Simulation summary

Crystal  Symmetry  Case  Method  Remark  Result
N2O* → N2* + O* on Ru(0001) precovered with 9.8 CO/nm²  -  slab area 1.02 × 10⁻¹⁴ cm² per cell  optB88-vdW//rev-vdW-DF2  the same calculation in rev-vdW-DF2 missed its lab check on clean surfaces' barriers  activation energy from the adsorbed reactant 0.47 eV; activation energy of the reverse reaction from the separately adsorbed products 3.29 eV; energy of the activated complex relative to the reactant in the gas phase -0.38 eV; change in transition-state energy from the clean surface, with both energies relative to the gas 0.80 eV
amorphous InGaZnO4  -  Ga atom (bonded to 4 O; 3.18 Å from the defect) at an O vacancy (charge +2; the missing O was bonded to 3 In; nearest metals In at 2.1 Å, In at 2.2 Å, In at 2.4 Å, Ga at 3.2 Å and In at 3.3 Å)  HSE06 on r2SCAN geometries  such values missed their lab check; a learned potential made the glass; the sign means little, as η is near 1  quadrupole interaction constant C_Q of the ⁷¹Ga nucleus -15.2 MHz
HfSi2  Cmcm  free-standing 3.16 nm thick (010) film, 21 atomic layers, both faces Si-terminated and cut 2.10 Å above the next Hf layer  PBEsol on rescaled r2SCAN geometries  -  density of states at the Fermi level 0.281 states/(eV atom)
α-cristobalite SiO2(101) slab bearing 4.9 single silanols (≡Si-OH) per square nanometer of surface  -  band of the Si-O stretch of OH bonded to Hf and Si (one mode per cell) at the reacting site after the step O-Hf(C5H5)(OH)2* + H2O → O-Hf(OH)3* + CpH (earlier: HfCp(NMe2)3 binds at O-H and loses NMe2 as HNMe2, then H2O replaces the grafted group's NMe2 with OH, releasing HNMe2 (twice)), computational cell 1.6 nm² in area  rev-vdW-DF2  the product may have lower forms  d_avg of the bonds involved in the stretching mode 1.661 Å
Mo segregant at the Ti-terminated Ir(111)/TiN(111) coincidence interface  -  solute replacing the most open Ir atom, one per 1.02 nm², 16:13 surface-cell coincidence, 13.9° rotation, strain on TiN 0.8% and 0.8%  r²SCAN  not checked against measurements; an idealized interface, with no sites tried inside the TiN  segregation energy ΔE_seg from a bulk Ir substitutional site (negative if bound) 1.27 eV
ordered Hf0.5Zr0.5O2  Pc, monoclinic  N–W defect pair (N(O)–W(Hf)), polar orthorhombic phase, Hf and Zr in alternate (001) planes, charge 0, spin 1/2, on the O site with 2 Hf and 1 Zr at a mean 2.11 Å, about C1 symmetry, nucleus: N with 1 W at 1.77 Å, 1 Hf at 2.26 Å and 1 Zr at 2.33 Å, part of the defect, 1.77 Å from the atom with the most spin  DD-PBE0 on HSE06 geometries  -  isotropic part of the nitrogen-14 hyperfine tensor -3.62 MHz; axial part b of the ¹⁴N hyperfine interaction (A∥ = a_iso + 2b) 1.47 MHz; ¹⁴N quadrupole coupling constant e²qQ/h -1.85 MHz; net spin within the atom's Voronoi cell -0.041 electrons
monoclinic HfO2  P21/c, monoclinic  Y–H defect pair (Y(Hf)–H(i)), total magnetic moment 1 μB for q = +1 and 0 μB for q = 0  HSE  the host also self-traps holes; from an extrapolated curve; such barriers missed their lab check, and real ones can be far lower  ΔE_b for hole capture, q = 0 (classical, from potential energy curves along the configuration coordinate) 0.14 eV; Marcus barrier for valence-band hole capture by the 0 charge state 0.16 eV
hydroxylated α-Al2O3(0001) termination with 15.3 μ-OH/nm²  -  C atom (bonded to 2 H, C and Al; one of 3 alike) of intact adsorbed Al(iBu)3, coverage = 0.73/nm2  r2SCAN ΔSCF on r2SCAN+rVV10 geometries  not checked against measurements  core-level C 1s binding-energy shift (relative to C bonded to 2 H, C and Al in gaseous Al(iBu)3) -1.65 eV; initial-state part of the C 1s shift (relative to C bonded to 2 H, C and Al in gaseous Al(iBu)3) -0.81 eV; final-state (screening) part of the C 1s shift (relative to C bonded to 2 H, C and Al in gaseous Al(iBu)3) -0.84 eV
amorphous In-Zn oxide (In:Zn = 2:1)  -  O atom (neighbours Zn at 2.03 Å (which has 4 O), In at 2.14 Å (5 O), In at 2.25 Å (6 O), In at 2.29 Å (6 O); 2.67 Å from the defect) at an O vacancy (charge 0; the missing O was bonded to 3 In and 1 Zn; nearest metals In at 1.7 Å, In at 2.2 Å, Zn at 2.3 Å, In at 2.7 Å and Zn at 3.4 Å), 1 eV broadening, energy scale calibrated to ZnO's measured peak  r2SCAN with half a core hole  such values missed their lab check; a learned potential made the glass; it may ionize in a larger cell  O K-edge XANES onset energy at σ = 0.25 Mb 531.45 eV; centre of gravity of the oxygen K-edge X-ray absorption spectrum over 528–548 eV 538.10 eV; photon energy of the 1st of 3 absorption maxima at the oxygen K edge 533.2 eV; energy of the 2nd of 3 peaks in the O K-edge XANES 535.2 eV; energy of the 3rd of 3 absorption maxima at the oxygen K edge 537.4 eV
AlCTa2  P63/mmc, hexagonal  Fe hopping between interstitial positions  r²SCAN  -  magnetic moment of Fe in the lowest-energy state 1.93 μ_B; relaxation volume in the lowest-energy state 9.1 Å³; closest Fe-Al contact in the lowest-energy structure 2.24 Å; closest Fe-Ta contact in the lowest-energy structure 2.60 Å
β-phase Si3N4 (10-10) surface with areal densities of 4.5 NH2/nm² and 4.5 NH/nm²  -  loss peak (mostly the N-H stretch of NH bonded to two Si) in the infrared difference spectrum (after less before, reacting groups only, field normal to the surface, 20 cm-1 line width) of the step N-H* + HfCl4 → N-HfCl3* + HCl, computational cell 1.3 nm² in area  r2SCAN+rVV10  not checked against measurements; the product may have lower forms  decrease in IR intensity per cell (single-line equivalent, matched by peak height) 2.8 km/mol
adsorbate-free rutile GeO2(110)  -  etch step Cl2(g) → Cl (on 1 Ge) + Cl (on 1 O) (Cl2 breaking its Cl-Cl bond), simulation box with 1.07 nm² in-plane area  r2SCAN+rVV10  not checked against measurements; sensitive to the slab's thickness  activation barrier relative to the adsorbed reactants 0.75 eV; ΔE‡ measured from the separated reactants 0.15 eV; reverse activation energy 0.89 eV; overall E_a (max. rise from any state to a later state) 0.75 eV
wurtzite AlN  -  Ga–N defect pair (Ga(Al)–N(i)), charge +2, spin 1/2, about C1 symmetry, nucleus: N with 4 Al at 1.83 to 1.90 Å, 3.7 Å from the atom with the most spin  r2SCAN on HSE06 geometries  in a test radical the isotropic part was over 25% off the all-electron value  isotropic part of the nitrogen-14 hyperfine tensor 5.53 MHz; axial part b of the ¹⁴N hyperfine interaction (A∥ = a_iso + 2b) 1.69 MHz
amorphous Ga-Zn-O with Ga:Zn = 5:1  -  Ga atom (bonded to 4 O; 3.50 Å from the defect) at an O vacancy (charge 0; the missing O was bonded to 2 Ga and 1 Zn; nearest metals Ga at 1.6 Å, Ga at 1.7 Å, Zn at 2.6 Å, Ga at 3.0 Å and Ga at 3.3 Å)  LAK on r2SCAN geometries  such values missed their lab check; a learned potential made the glass  quadrupole interaction constant C_Q of the ⁷¹Ga nucleus -7.6 MHz
monoclinic (P21/c) ZrO2 with Sr on 6.25% of the cation sites and Nb on 12.5% of the cation sites  -  stress-free, one quasi-random Zr26Nb4Sr2O64 cell  r²SCAN  not checked against measurements  ε_∞ (mean) 4.96
hexagonal La2O3  P-3m1, trigonal  N–Zr defect pair (N(O)–Zr(La)), charge 0, at a 4-fold site of O, C3v symmetry, local vibrational mode: the highest of 2, mainly a stretch of Zr-N  PBEsol at r2SCAN's lattice  its lab check passed, but had no case like this  mode frequency (harmonic) 721 cm^-1
4H-SiC  P63mc  vanadium (V, which isn't a vacancy) on Si's site next to interstitial H, 4H polytype, charge -1, spin 1/2, on the hexagonal site of Si, about Cs symmetry, nucleus: C with 3 Si at 1.85 to 1.88 Å and 1 V at 1.97 Å, 1.97 Å from the atom with the most spin  DD-PBE0 on HSE06 geometries  a mean over unlike nuclei or directions  ¹³C isotropic hyperfine parameter a_iso -15.6 MHz; ¹³C anisotropic hyperfine parameter b (A∥ = a + 2b) -0.41 MHz; net spin within the atom's Voronoi cell -0.023 electrons
gas-phase ligand exchange RhCl3 + Si(CH3)3(N(CH3)2) → Rh(N(CH3)2)Cl2 + SiCl(CH3)3  -  -  ωB97M-V//ωB97X-D3(BJ)  not checked against measurements; a ground state's spin is unsure  activation enthalpy at 298 K relative to the separated reactants on the triplet surface -45.7 kJ/mol
the reaction Mo(CH2CHCH2)Cp(CO)2* → Mo(CH2CCH2)Cp(CO)2* + H* on Mo(321) precovered with 10.8 O per nm²  -  1.67 nm² cell  harmonic transition-state theory on r2SCAN+rVV10//rev-vdW-DF2  the same calculation in rev-vdW-DF2 missed its lab check on clean surfaces' barriers; an adsorbed state may be short-lived; it may split as it lands; may be too fast, as any rise to the separated fragments isn't counted  decadic logarithm of the forward rate coefficient in s⁻¹ at 200 °C 0.2; decadic logarithm of the forward rate coefficient in s⁻¹ at 300 °C 2.3; decadic logarithm of the forward rate coefficient in s⁻¹ at 400 °C 3.9
Si(100)-(2×1) dimer rows capped with one H per dimer atom, 3.4 H per nm² swapped for F  -  one impact of a neutral 25 eV Ar atom, perpendicular incidence, path 1.44 Å from F lying 1.5 Å above the top and 1.75 Å from Si lying at the top itself, slab temperature 0 K, depths referenced to the highest host atom, positive downward  r2SCAN molecular dynamics  one trajectory, not a mean  instantaneous penetration depth of the projectile at 39 fs -0.62 Å; instantaneous penetration depth of the projectile at 46.4 fs -0.10 Å; instantaneous penetration depth of the projectile at 79.4 fs 0.81 Å; instantaneous penetration depth of the projectile at 143.9 fs 0.17 Å; instantaneous penetration depth of the projectile at 190.4 fs -1.52 Å; instantaneous penetration depth of the projectile at 244.4 fs -3.89 Å
adsorbate-free Ir(111)  -  band of the Ir-O stretch of O bonded to Ir and Ru (2 modes per cell) at the reacting site after the step RuO4 → RuO3* + O*, computational cell 1.0 nm² in area  r2SCAN+rVV10  such values missed their lab check in r2SCAN+rVV10; the product may have lower forms  ω_harm (lowest mode of the band) 479 cm^-1; harmonic vibrational frequency of the band's highest mode 490 cm^-1
amorphous In-Ga-O with In:Ga = 3:1  -  O atom (bonded to 1 In and 2 Ga; 2.55 Å from the defect) at an O vacancy holding one H (charge +1; as H on metal; the missing O was bonded to 2 In and 2 Ga; nearest metals Ga at 1.9 Å, In at 2.3 Å, Ga at 2.4 Å, In at 2.5 Å and Ga at 3.4 Å)  LAK on r2SCAN geometries  such values missed their lab check; a learned potential made the glass; the structure isn't a minimum in HSE06; includes a lasting rearrangement of the glass; the sign means little, as η is near 1  ¹⁷O C_Q -4.81 MHz
Ag_i in Si-rich a-SiN:H with 13 at.% H  -  charge: +1, configurational average over supercells  r²SCAN  the glass is a bond-switching model  saddle-point net spin moment for migration 0.0 μ_B; d_NN(Ag) at the migration transition state 2.13 Å; saddle-point strain energy of the amorphous network during migration 1.20 eV
bare, unpassivated (-111) surface of the monoclinic polymorph of ZrO2  -  surface Zr atom (bonded to H and 6 O; 0.9 Å below the adsorbate-free surface's top heavy atom; one of 2 alike) beside intact adsorbed SiH4, coverage = 0.75/nm2  r2SCAN ΔSCF on r2SCAN+rVV10 geometries  its lab check passed, but had no case like this; its calibration, in a metal, may not carry over; at best metastable, as a reacted form is lower; less sure for a transition metal in a compound  E_B(Zr 3d5/2) (adsorbate-free surface E_vac = 0, calibrated to one experimental line) 186.58 eV
β-Ga2O3  -  N–Zr defect pair (N(O)–Zr(Ga)), lowest-energy configuration for each charge state  HSE  not checked against measurements  lowest principal value of the force dipole tensor at defect charge q = 0 (positive when it dilates the crystal) 11.0 eV; intermediate eigenvalue of the elastic dipole tensor in charge state 0 (positive for lattice expansion) 12.0 eV; largest principal value of the elastic dipole tensor in charge state 0 (positive for lattice expansion) 14.1 eV
bare Rh(111)  -  surface Rh atom (bonded to 9 Rh, and to Ti and Br of the adsorbate; level with the adsorbate-free surface's top heavy atom; one of 4 alike) beside intact adsorbed TiBr4, coverage 1.01 per nm²  RPBE ΔSCF on r2SCAN+rVV10 geometries  its lab check passed, but had no case like this; partly dissociated, with a bond stretched by over 18%  Rh 3d5/2 BE (vs. E_F, one-point calibration to experiment) 307.18 eV; binding energy offset of the rhodium 3d5/2 photoemission peak from the substrate's own peak -0.04 eV
Ge  Fd-3m, cubic  Ge-site In impurity at the 30-degree Shockley partial dislocation, Burgers vector 1/6⟨112⟩, line along ⟨110⟩, glide plane (111), core structure: glide set, with its core atoms paired along the line, one defect per 16.1 Å of line  HSE06 on r2SCAN geometries  the same calculation in r2SCAN missed its lab check in Si; an electronic state is unsure  defect–dislocation binding energy for q = -1, positive for attraction 0.43 eV
gas-phase dissociative electron attachment e⁻ + GaMe2(OAc) → GaMe(OAc) + CH3⁻  -  -  CCSD(T)//ωB97X-D3(BJ)  not checked against measurements  thermochemical threshold at 0 K 3.33 eV
Ta atom occupying an Pd site in amorphous Pd80Si20  -  averaged over the different sites  r²SCAN  not checked against measurements; a learned potential made the glass  substitutional energy with respect to bulk tantalum and bulk palladium 0.02 eV
CH3C(O)CHC(CH2)O adsorbed on Si-terminated PtSi(011) (axes b < a < c) precovered with 15.8 Si per nm²  -  1.58 nm² cell  rev-vdW-DF2  the surface itself rearranges; the layer rearranges into a higher form than its reference, and a lower one may exist; the search may have missed a lower arrangement of the layer  total net Bader charge summed over the adsorbate atoms -2.74 e; change in work function due to adsorption -0.31 eV; top harmonic vibrational frequency of the adsorbed species 3073 cm^-1
SiH3N(CH3)2* → N(CH3)2* + SiH3* on I-precovered, Si-terminated NbSi2(10-12) (5.2 I/nm²)  -  slab area 1.53 × 10⁻¹⁴ cm² per cell  rev-vdW-DF2  this method missed its lab check on clean surfaces' barriers; an adsorbed state may be short-lived; the layer rearranges into a higher form than its reference, and a lower one may exist; further bonds break past the saddle  activation energy from the adsorbed reactant 1.42 eV
the gas-phase dissociation GeCl2(NEtMe) → GeCl2 + NEtMe  -  -  CCSD(T)//ωB97X-D3(BJ)  not checked against measurements  bond strength (BDE, 0 K) 1.29 eV